Formula  Symmetry  Case  measured  Method  Remark  Result
Cd2 Mn1 Ni1 S4  P3m1  2:2 superlattice  -  GGA-PBE  -  calculated energy gap 0.0 eV
FeNiSeTe  P-6m2  2 + 2 superlattice  -  RPBE  -  net magnetization 0.6 μB/atom
ordered GaSe₀.₅S₀.₅  -  sheet, two monolayers stacked with a 180° twist, sulfur above gallium  -  MACE-MPA-0+D3(BJ) (machine-learned potential)  -  binding energy per unit area between the two layers 0.298 J/m^2
Al1 La1 Lu1 O6 Y1  R3  1:1 superlattice  -  GGA-PBE  doubtful: it includes the strain energy of another functional's geometry  formation energy -3.2 eV/atom
Ag1 Li2 Mg1  Pmma  2:2 superlattice  -  SevenNet-0 (machine-learned potential)  -  cell volume per atom 18 Å3/atom
ordered In₀.₅Al₀.₂₅Ga₀.₂₅S₀.₂₅Se₀.₇₅  P3m1  1:1 superlattice  -  PET-OMat-S+D3(BJ) (machine-learned potential)  -  cell volume per atom 26 Å3/atom
C1 N1 Nb1 Ta1  P6̄m2  2:2 superlattice  -  GGA-PBEsol  -  N(E) within ~0.4 eV of E_F 0.478 states/eV per atom
C1 Mo2 N3 Ti2  P3m1  -  -  GGA-PBE  doubtful  N(E) within ~0.4 eV of E_F 0.545 states/eV per atom; spin polarization near the Fermi level -10.93 %; largest local spin magnetic moment μ_spin 0.338 μB
ordered EuSe₀.₅Te₀.₅  P4/mmm  -  -  r²SCAN+rVV10  -  net magnetization 3.5 μB/atom
Li2CuHgSb2  P3m1  2 + 2 superlattice  -  PBE+D3(BJ)  -  N(E) within ~0.4 eV of E_F 0.289 states/eV per atom
CuPt-ordered GaP₀.₅As₀.₅  -  -  GaP0.5As0.5 (alloy, F-43m): band gap 2.05 eV  GW (G0W0 from PBE)  -  calculated energy gap 1.9 eV
titanium diselenide  -  sheet, 180°-twisted bilayer, Se-on-Se stacking  -  DFT-LDA  -  N(E) within ~0.2 eV of E_F 0.288 states/eV per atom; binding energy per unit area between the two layers 0.146 J/m^2
Mo1 S1 Te1  -  sheet, bilayer, parallel stacking, S above a hollow site  -  HSEsol  doubtful  ionization potential (IP) 3.5 eV
ordered YTa₀.₅Nb₀.₅O₄  P4̄m2  1:1 superlattice  -  optB88-vdW  -  calculated energy gap 2.0 eV
Al2 La1 O6 Sc1  P4/mmm  2:2 superlattice  -  r²SCAN  -  reciprocal of the direction-averaged inverse hole effective mass 1.875 m_0
CdHgZn2S4  P3m1  1 + 1 superlattice  -  GGA-PBEsol  -  formation energy -0.6 eV/atom
Ag1 Cl2 Na1  P4/nmm  4:4 superlattice  -  GGA-PBEsol  -  formation energy -1.1 eV/atom
lanthanum yttrium oxide  P3m1  1:1 superlattice  -  r²SCAN  -  cell volume per atom 15 Å3/atom
HfTiSiGe  Pm  -  -  GGA-PBEsol  -  calculated energy gap 0.0 eV
In1 K2 O2 Se2 Tl1  Pmm2  1:1 superlattice  -  PBE+D3  -  N(E) within ~0.4 eV of E_F 0.219 states/eV per atom
sodium oxide  Pn3̄m  -  -  HSE  -  calculated energy gap 1.8 eV
Pd2PbGe  Pmn21  -  -  PET-OMat-S (machine-learned potential)  -  formation energy -0.4 eV/atom
ordered W₀.₅Mo₀.₅S₂  P6̄m2  -  -  rVV10  -  bulk modulus B_0 59 GPa
ordered PbCdSeTe₀.₅S₀.₅  Pc  2:2 superlattice  -  PET-OMAD-S (machine-learned potential)  -  formation energy -0.5 eV/atom
C2 Hf2 O2 Sn1 Ti1  Pm  1:1 superlattice  -  r²SCAN  -  average bond length from Ti to its 6 closest atoms 2.375 Å; average bond length from Sn to its 6 closest atoms 2.719 Å
ordered SrZr₀.₅Ti₀.₅O₃  P4/mmm  1:1 superlattice  -  PBE0+D3(BJ)  -  calculated energy gap 4.1 eV
gallium(II) sulfide  -  sheet, two monolayers stacked with a 180° twist, sulfur above gallium  -  revPBE+D3(BJ)  -  ionization potential (IP) 5.7 eV
As1 I2 S2 Sb1  Pmc2₁  2:2 superlattice  -  PET-OMat-S+D3(BJ) (machine-learned potential)  -  maximum zone-centre vibrational frequency of the computational cell 353.8 cm⁻¹
ordered In₀.₅Al₀.₅Sb₀.₅As₀.₅  P3m1  2:2 superlattice  -  GGA-PBEsol  -  cell volume per atom 29 Å3/atom
Fe1 Ni1  P6̄m2  -  -  WC  doubtful: it includes the strain energy of another functional's geometry  formation energy 0.0 eV/atom
Bi1 S1 Sb1 Te2  -  sheet, two monolayers in the same orientation, tellurium above sulfur  -  PBE+D3(BJ)  doubtful  ionization potential (IP) 4.8 eV
ordered Sc₀.₂₅Al₀.₂₅In₀.₅N  P2/c  2:2 superlattice  -  DFT-LDA  -  calculated energy gap 1.7 eV